Simulation summary

a-InGaZnO (In:Ga:Zn = 1:1:2), Ga atom (bonded to 4 O at 1.80 to 1.96 Å), non-defective cell, melt-quench realization 7; r2SCAN with semicore states (remark: such values missed their lab check; a learned potential made the glass); NQCC C_Q for Ga-71: 23.9 MHz
amorphous Ga-Zn mixed oxide with a molar Ga-to-Zn ratio of 5:1, Ga atom (bonded to 4 O; 2.49 Å from the defect) at interstitial H (charge +1; as a hydroxyl; nearest metals Ga at 2.4 Å, Ga at 2.5 Å, Ga at 2.9 Å, Ga at 3.1 Å and Zn at 3.3 Å); DFT (r2SCAN) (remark: such values missed their lab check; a learned potential made the glass); NQCC C_Q for Ga-71: -20.8 MHz; asymmetry parameter η of the electric field gradient tensor: 0.24
a-InGaZnO (In:Ga:Zn = 1:3:2), Ga atom (bonded to 4 O; to 5 O without the defect; 2.00 Å from the defect) at an O vacancy (charge 0; the missing O was bonded to 1 In, 1 Ga and 2 Zn; nearest metals In at 1.5 Å, Zn at 1.8 Å, Ga at 2.0 Å, Zn at 2.5 Å and Ga at 3.6 Å); HSE06 on r2SCAN geometries (remark: such values missed their lab check; a learned potential made the glass); NQCC C_Q for Ga-71: 18.5 MHz
amorphous In-Ga mixed oxide with a molar In-to-Ga ratio of 1:5, Ga atom (bonded to 4 O at 1.85 to 1.93 Å), non-defective cell, melt-quench realization 5; LAK on r2SCAN geometries (remark: such values missed their lab check; a learned potential made the glass); NQCC C_Q for Ga-71: 37.6 MHz
amorphous Ga-Zn oxide (Ga:Zn = 2:1), Ga atom (bonded to 4 O; 3.20 Å from the defect) at an O vacancy with two H 3.4 and 5.8 Å away (charge +2; as one H on metal and a hydroxyl; the missing O was bonded to 2 Ga and 1 Zn; the metals nearest to the vacant site are Ga at 1.7 Å, Ga at 2.0 Å, Zn at 2.2 Å, Ga at 3.3 Å and Zn at 3.4 Å); DFT (r2SCAN) (remark: such values missed their lab check; a learned potential made the glass; includes a lasting rearrangement of the glass); NQCC C_Q for Ga-71: 8.6 MHz; asymmetry parameter η of the electric field gradient tensor: 0.85
amorphous In-Ga mixed oxide with a molar In-to-Ga ratio of 1:2, Ga atom (bonded to 4 O at 1.82 to 1.96 Å), non-defective cell, melt-quench realization 8; r2SCAN with semicore states (remark: such values missed their lab check; a learned potential made the glass); NQCC C_Q for Ga-71: 27.6 MHz
amorphous Ga-Zn oxide (Ga:Zn = 1:1), Ga atom (bonded to 4 O; 2.77 Å from the defect) at interstitial H (charge -1; as a hydroxyl; nearest metals Ga at 2.4 Å, Ga at 2.6 Å, Zn at 2.7 Å, Ga at 2.8 Å and Ga at 2.8 Å); LAK on r2SCAN geometries (remark: such values missed their lab check; a learned potential made the glass; metals trap two of the electrons); NQCC C_Q for Ga-71: -16.9 MHz
a-InGaZnO (In:Ga:Zn = 1:4:1), Ga atom (bonded to 5 O at 1.86 to 2.06 Å), non-defective cell, melt-quench realization 4; r2SCAN with semicore states (remark: such values missed their lab check; a learned potential made the glass); NQCC C_Q for Ga-71: -13.3 MHz
amorphous In-Ga-Zn oxide (In:Ga:Zn = 1:2:1), Ga atom (neighbours O at 1.90, 1.92, 2.06 and 2.12 Å; H at 1.60 Å; nearest metal Zn at 2.86 Å; 1.6 Å from the defect) at interstitial H (charge -1; as H on metal; nearest metals Ga at 1.6 Å, In at 2.1 Å, Zn at 2.9 Å, Zn at 3.4 Å and Zn at 3.4 Å); LAK on r2SCAN geometries (remark: such values missed their lab check; a learned potential made the glass; usually not the lowest form at this charge; includes a lasting rearrangement of the glass); NQCC C_Q for Ga-71: 22.2 MHz; asymmetry parameter η of the electric field gradient tensor: 0.81
a-InGaZnO (In:Ga:Zn = 2:3:1), Ga atom (bonded to 5 O; 3.65 Å from the defect) at interstitial H (charge +1; as a hydroxyl; nearest metals Ga at 2.5 Å, Zn at 2.6 Å, Zn at 2.8 Å, In at 2.9 Å and In at 2.9 Å); DFT (r2SCAN) (remark: such values missed their lab check; a learned potential made the glass); NQCC C_Q for Ga-71: -10.9 MHz; asymmetry parameter η of the electric field gradient tensor: 0.26
a-InGaZnO (In:Ga:Zn = 3:2:1), Ga atom (bonded to 5 O at 1.83 to 2.08 Å), non-defective cell, melt-quench realization 5; LAK on r2SCAN geometries (remark: such values missed their lab check; a learned potential made the glass); NQCC C_Q for Ga-71: -28.8 MHz
amorphous In-Ga-Zn oxide (In:Ga:Zn = 1:3:6), Ga atom (bonded to 5 O; 3.68 Å from the defect) at interstitial H (charge +1; as a hydroxyl; nearest metals Ga at 2.4 Å, Ga at 2.5 Å, Zn at 2.8 Å, In at 3.4 Å and Zn at 3.5 Å); HSE06 on r2SCAN geometries (remark: such values missed their lab check; a learned potential made the glass); NQCC C_Q for Ga-71: 27.5 MHz